Formula; Symmetry; System; experimental value; Theory; Result
hexagonal Al3Ta5C; P6_3/mcm, No. 193; (11-22) slab; -; r²SCAN; specific surface energy 2.58 J m⁻²
chalcopyrite cadmium tin arsenide; I-42d, No. 122; -; band gap = 0.26 eV (chalcopyrite, 298 K); HSE; calculated E_gap 0.27 eV
rutile-type iron dioxide; -; -; -; r²SCAN; "mass per unit volume 4.94 g/cm3; energy relative to the most stable decomposition products -11 meV per atom; crystal binding energy relative to isolated atoms 4.87 eV per atom"
cubic Pd3KO4; Pm-3n, No. 223; -; -; r²SCAN; "mass per unit volume 7.26 g/cm3; energy relative to the most stable decomposition products 72 meV per atom; crystal binding energy relative to isolated atoms 3.82 eV per atom; Fermi-level density of states 0.64 per eV per atom"
orthorhombic Ag10Mg3La4; Cmce, No. 64; -; -; r²SCAN; formation energy per atom -0.29 eV per atom
Pd2Ag2Al; I4/mmm; -; -; r²SCAN; "modulus of elasticity in shear 48 GPa; E-modulus 128 GPa"
tetragonal CdMgSi2P4; I-4, No. 82; In replacing Si (InSi); -; the study of a defect (r2SCAN, against HSE06's band edges); "ΔHf of the defect at EF = E_VBM + Eg/2 in its most favorable growth limit 0.91 eV; defect formation energy at mid-gap on the lowest-energy site under the most favorable growth conditions 0.90 eV"
Ag2SnSeS2; Cmc21; -; -; r²SCAN; r2SCAN-calculated ε_inf 8.67